Calculations on the complex formed by a Zn-on-Al substitution and a S-on-N substitution in aluminium nitride (charge +1, spin 1/2, about Cs symmetry, nucleus: Al with 4 N at 1.89 Å, 2.87 Å from the atom with the most spin) with HSE yield a ²⁷Al quadrupolar coupling constant of 1.03 MHz, a quadrupolar asymmetry parameter η_Q of 0.22, a local spin population from Voronoi analysis of -0.003 electrons, a N_s↑ − N_s↓ in the atom's PAW sphere of 0.001 electrons, a l = 1 component of the spin population in the atom's PAW sphere of -0.001 electrons and a d contribution to the site's PAW-sphere spin magnetisation of -0.001 electrons.
Calculations on Na on Al's site in alpha-Al2O3 in R-3c (charge 0, spin 1, about C1 symmetry, nucleus: Al with 6 O at 1.78 to 2.03 Å, 1.96 Å from the atom with the most spin, mean of 2 alike) with HSE yield a ²⁷Al quadrupolar coupling constant of 4.70 MHz, a quadrupolar asymmetry parameter η_Q of 0.86, a local spin population from Voronoi analysis of -0.007 electrons, a N_s↑ − N_s↓ in the atom's PAW sphere of -0.002 electrons, a l = 1 component of the spin population in the atom's PAW sphere of -0.003 electrons and a d contribution to the site's PAW-sphere spin magnetisation of -0.002 electrons.